## AlGaIn2Sb4 (space group #25), ε_[010] = +1%, uniaxial
MACE-MPA-0 (machine-learned potential) results
energy relative to the unstrained cell: 0.568 meV/atom
uniaxial stress, positive in tension: 0.551 GPa

## Ga2NP (space group #156), ε_[11-20] = +1.5%, uniaxial
PET-OMat-S (machine-learned potential) results
energy relative to the unstrained cell: 1.647 meV/atom
uniaxial stress, positive in tension: 2.158 GPa

## In2GaAl2P5 (space group Cm), -3% biaxial strain in the (010) plane
PET-OMat-S (machine-learned potential) results
energy relative to the unstrained cell: 18.95 meV/atom
mean in-plane stress, positive in tension: -4.526 GPa

## diamond (C), +3.6% shear deformation between [110] and [001]
PET-OMat-S (machine-learned potential) results
energy relative to the unstrained cell: 12.68 meV/atom
shear stress: 19.80 GPa

## NaH (space group #225), (001) plane strained biaxially by +2%
PBE+D3(BJ) results
energy relative to the unstrained cell: 1.900 meV/atom
mean in-plane stress, positive in tension: 1.091 GPa

## alpha-Si3N4 (space group P31c), +2.4% uniaxial strain along [0001]
GFN1-xTB (tight binding) results
energy relative to the unstrained cell: 5.628 meV/atom
uniaxial stress, positive in tension: 6.508 GPa

## ordered Mo0.25W0.75S2 (space group #160), -2.25% biaxial strain in (0001), no Poisson relaxation
PBE+D3(BJ) results
energy relative to the unstrained cell: 17.99 meV/atom
mean in-plane stress, positive in tension: -7.536 GPa

## GaIn3Se3S (space group #156), (0001) plane strained biaxially by +2.4%
vdW-DF-cx results
energy relative to the unstrained cell: 7.235 meV/atom
mean in-plane stress, positive in tension: 1.650 GPa

## Nb2O5 (space group #65), ε_[100] = -1.2%, uniaxial
revPBE results
remark: doubtful: it includes the strain energy of another functional's geometry
energy relative to the unstrained cell: 4.006 meV/atom

## tistarite (Ti2O3), ε_[0001] = +1.5%, uniaxial
PBEsol results
energy relative to the unstrained cell: 1.625 meV/atom
uniaxial stress, positive in tension: 3.345 GPa

## hcp Ti, (0001) plane strained biaxially by +1%
GFN1-xTB (tight binding) results
energy relative to the unstrained cell: 3.182 meV/atom
mean in-plane stress, positive in tension: 2.620 GPa

## D022 Pd3Nb, +1.6% biaxial strain in (100), no Poisson relaxation
PET-OMat-S (machine-learned potential) results
energy relative to the unstrained cell: 10.15 meV/atom
mean in-plane stress, positive in tension: 6.123 GPa

## Li4RbCsCl6 (space group #12), (001) plane strained biaxially by +0.5%
SevenNet-l3i5 (machine-learned potential) results
energy relative to the unstrained cell: 0.170 meV/atom
mean in-plane stress, positive in tension: 0.220 GPa

## Si-II, (001) plane strained biaxially by -1%
PET-OMAD-S (machine-learned potential) results
energy relative to the unstrained cell: 2.081 meV/atom
mean in-plane stress, positive in tension: -2.255 GPa

## MoW2GeSi5 (space group #8), ε_[001] = +1.5%, uniaxial
SevenNet-0 (machine-learned potential) results
energy relative to the unstrained cell: 1.355 meV/atom
uniaxial stress, positive in tension: 2.058 GPa

## Sn3GeSi2N8 (space group #6), +1.5% biaxial strain in (100), no Poisson relaxation
SevenNet-l3i5+D3(BJ) (machine-learned potential) results
energy relative to the unstrained cell: 4.950 meV/atom
mean in-plane stress, positive in tension: 3.798 GPa

## Li2Mg (space group #227), (001) plane strained biaxially by +2%
MEAM (force field) results
energy relative to the unstrained cell: 1.174 meV/atom
mean in-plane stress, positive in tension: 0.450 GPa

## V2Ti3CN4 (space group #160), +3.6% shear deformation between [0001] and [1-100]
PET-MAD-S 1.6 (machine-learned potential) results
energy relative to the unstrained cell: 7.130 meV/atom
shear stress: 6.949 GPa

## Al2GaIn4P7 (space group #160), ε_[11-20] = +3%, uniaxial
GFN1-xTB (tight binding) results
energy relative to the unstrained cell: 5.089 meV/atom
uniaxial stress, positive in tension: 2.236 GPa

## marcasite-type OsP2, ε_[010] = -0.8%, uniaxial
r2SCAN results
energy relative to the unstrained cell: 1.554 meV/atom
uniaxial stress, positive in tension: -4.304 GPa

## MnCdSeTe (space group #8), -1.5% biaxial strain in (001), no Poisson relaxation
SevenNet-l3i5 (machine-learned potential) results
energy relative to the unstrained cell: 4.209 meV/atom
mean in-plane stress, positive in tension: -1.507 GPa

## BiTeCl (space group #186), (0001) plane strained biaxially by +0.8%
r2SCAN+D3(BJ) results
energy relative to the unstrained cell: 0.529 meV/atom
mean in-plane stress, positive in tension: 0.443 GPa

## MoV2TaO6 (space group #146), ε_[0001] = -1%, uniaxial
CHGNet 0.3.0 (machine-learned potential) results
remark: doubtful: it relaxed to a cell whose proportions differ from the given one's by over 8%
energy relative to the unstrained cell: 0.250 meV/atom
uniaxial stress, positive in tension: -0.648 GPa

## ordered GaP0.2As0.8 (space group #160), (0001) plane strained biaxially by -1%
PBE results
energy relative to the unstrained cell: 2.446 meV/atom
mean in-plane stress, positive in tension: -1.575 GPa

## B2PN, sheet, -1.6% uniaxial strain along a shortest lattice vector
PET-MAD-S 1.6 (machine-learned potential) results
energy relative to the unstrained cell: 5.073 meV/atom
uniaxial stress, positive in tension: -2.736 N/m

## Li2TaVO6 (space group R3), +1% uniaxial strain along [0001]
MACE-MPA-0 (machine-learned potential) results
energy relative to the unstrained cell: 0.571 meV/atom
uniaxial stress, positive in tension: 1.756 GPa

## PdAuSn8 (space group C222), +1.6% biaxial strain in the (010) plane
rSCAN results
remark: doubtful
energy relative to the unstrained cell: 3.887 meV/atom

## PtPdGeSi (space group Pm), -3% uniaxial strain along [100], other dimensions held
PET-OMat-S (machine-learned potential) results
energy relative to the unstrained cell: 9.075 meV/atom
uniaxial stress, positive in tension: -6.281 GPa

## trigonal Te (space group #152), (10-10) plane strained biaxially by +0.5%
SevenNet-0+D3(BJ) (machine-learned potential) results
remark: doubtful
energy relative to the unstrained cell: 0.072 meV/atom
mean in-plane stress, positive in tension: 0.070 GPa

## AlB2P2As (space group #44), ε_[010] = -2%, uniaxial
PET-OMAD-S (machine-learned potential) results
energy relative to the unstrained cell: 3.597 meV/atom
uniaxial stress, positive in tension: -3.970 GPa

## CaCu5-type Co5La, +1.5% biaxial strain in (0001), no Poisson relaxation
MACE-MPA-0 (machine-learned potential) results
energy relative to the unstrained cell: 4.846 meV/atom
mean in-plane stress, positive in tension: 3.445 GPa

## Cd3S2Se (space group #156), -3% biaxial strain in (10-10), no Poisson relaxation
PET-OMAD-S (machine-learned potential) results
energy relative to the unstrained cell: 19.47 meV/atom
mean in-plane stress, positive in tension: -4.267 GPa